DFT results

Q: What does r²SCAN+U give for the random-alloy phase of Sr₂V₀.₇₅Mn₀.₂₅O₄ (I4/mmm)?
A: The mixing energy per atom (ΔE_mix) is -4.5 meV/atom, the interaction parameter Ω is -0.168 eV per shared site, the net spin magnetization is 0.00 μB/atom, the crystal density is 5.18 g/cm3 and the relative volume of mixing ΔV_mix/V_Vegard is 0.9 %.

Q: What does r²SCAN+U give for a random alloy of Ni0.917Cu0.083Nb2O6 (Pbcn)?
A: The mixing energy per atom (ΔE_mix) is 0.7 meV/atom, the interaction parameter Ω is 0.078 eV per shared site, the net spin magnetization is 0.21 μB/atom, the crystal density is 5.61 g/cm3 and the relative volume of mixing ΔV_mix/V_Vegard is 0.0 %.

Q: What does r²SCAN give for a random alloy of BP0.754As0.246 (F-43m)?
A: The mixing energy per atom (ΔE_mix) is 8.7 meV/atom, the interaction parameter Ω is 0.094 eV per shared site, the crystal density is 3.60 g/cm3 and the relative volume of mixing ΔV_mix/V_Vegard is -0.1 %.

Q: What does r²SCAN+rVV10 give for the random-alloy phase of Pd₀.₀₃₃B₀.₉₆₇N (P6₃/mmc) (remark: The cell didn't keep the structure that is given, since its atoms moved up to 1.3 Å from their sites, the atoms of one kind of site moved 0.32 Å together and it was strained by 11%, so its values are those of a distorted form)?
A: The mixing energy per atom (ΔE_mix) is 53.6 meV/atom, the interaction parameter Ω is 3.325 eV per shared site, the net spin magnetization is 0.02 μB/atom, the crystal density is 2.55 g/cm3 and the relative volume of mixing ΔV_mix/V_Vegard is 3.2 %.

Task: estimate the r²SCAN+rVV10 result for the random-alloy phase of CdTe₀.₉Se₀.₁ (P6₃mc).
Answer: mixing energy per atom (ΔE_mix) 3.7 meV/atom, interaction parameter Ω 0.083 eV per shared site, crystal density 5.75 g/cm3 and relative volume of mixing ΔV_mix/V_Vegard -0.1 %

Q: What does r²SCAN give for the random-alloy phase of SrMo₀.₆₅W₀.₃₅O₄ (I4₁/a)?
A: The mixing energy per atom (ΔE_mix) is 0.1 meV/atom, the interaction parameter Ω is 0.002 eV per shared site, the crystal density is 5.26 g/cm3 and the relative volume of mixing ΔV_mix/V_Vegard is 0.0 %.

Task: estimate the r²SCAN+rVV10 result for the random-alloy phase of W₀.₂₅Nb₀.₇₅S₂ (R3m) (remark: The cell didn't keep the structure that is given, since the atoms of one kind of site moved 0.49 Å together, its atoms lie 0.40 Å (rms) from their sites and it was strained by 18%, so its values are those of a distorted form).
Answer: mixing energy per atom (ΔE_mix) 7.6 meV/atom, interaction parameter Ω 0.122 eV per shared site, crystal density 5.18 g/cm3 and relative volume of mixing ΔV_mix/V_Vegard 4.1 %

Task: estimate the r²SCAN+rVV10 result for a random alloy of Ga0.889Al0.111Sb (F-43m).
Answer: mixing energy per atom (ΔE_mix) 1.4 meV/atom, interaction parameter Ω 0.029 eV per shared site, crystal density 5.43 g/cm3 and relative volume of mixing ΔV_mix/V_Vegard 0.0 %

Task: estimate the r²SCAN result for the random-alloy phase of Au₀.₇₅W₀.₂₅ (Im3̄m) (remark: The cell didn't keep the structure that is given, since its atoms lie 0.45 Å (rms) from their sites and it was strained by 13%, so its values are those of a distorted form).
Answer: mixing energy per atom (ΔE_mix) 280.7 meV/atom, interaction parameter Ω 1.497 eV per shared site, crystal density 18.81 g/cm3 and relative volume of mixing ΔV_mix/V_Vegard 1.7 %

Q: What does r²SCAN give for a random alloy of Mg0.754Ca0.246S (Fm-3m)?
A: The mixing energy per atom (ΔE_mix) is 31.6 meV/atom, the interaction parameter Ω is 0.341 eV per shared site, the crystal density is 2.64 g/cm3 and the relative volume of mixing ΔV_mix/V_Vegard is 0.5 %.

Q: What does r²SCAN give for the random-alloy phase of Pd₀.₇₅Mg₀.₂₅F₂ (P4₂/mnm)?
A: The mixing energy per atom (ΔE_mix) is 19.2 meV/atom, the interaction parameter Ω is 0.308 eV per shared site, the crystal density is 5.17 g/cm3 and the relative volume of mixing ΔV_mix/V_Vegard is 0.5 %.

Task: estimate the r²SCAN+rVV10 result for a random alloy of Bi1.75Fe0.25S3 (P1) (remark: The cell didn't keep the structure that is given, since its atoms moved up to 1.2 Å from their sites, so its values are those of a distorted form).
Answer: mixing energy per atom (ΔE_mix) 40.9 meV/atom, interaction parameter Ω 0.935 eV per shared site, crystal density 6.12 g/cm3 and relative volume of mixing ΔV_mix/V_Vegard 5.4 %